Calculated properties

We ran DFT-PBEsol on Ni3Si (Pm-3m) (at a pressure of 6 GPa) (remark: doubtful) and found that its phonon-limited resistivity at 300 K is 33.0 μΩ cm. Experimentally, Ni3Si (Pm-3m) at ambient pressure has a resistivity of 93 μΩ cm (293 K).